Task: estimate the r²SCAN result for Co1 Cu1 La2 Zn1 [P2_1/m].
Answer: Vzz at the Co nucleus -6.81 ×10²¹ V/m², asymmetry parameter η of the Co EFG tensor 0.51, magnitude of the Co quadrupole coupling constant 69.1 MHz, highest ν_NQR(Co) 14.4 MHz, Vzz at the Cu nucleus 3.59 ×10²¹ V/m² and asymmetry parameter η of the Cu EFG tensor 0.59

Task: estimate the r²SCAN result for O1 Sc2 Y2 [P4/mmm].
Answer: Vzz at the Y nucleus -2.46 ×10²¹ V/m², asymmetry parameter η of the Y EFG tensor 0.82, Vzz at the O nucleus -3.09 ×10²¹ V/m², asymmetry parameter η of the O EFG tensor 0.00, magnitude of the O quadrupole coupling constant 1.91 MHz and highest ν_NQR(O) 0.574 MHz